Computed values

Sm4Mg3Co2 [P2/m, monoclinic], neutral cobalt-site vacancy, cobalt-rich environment by r2SCAN → defect formation enthalpy ΔH_f 0.44 eV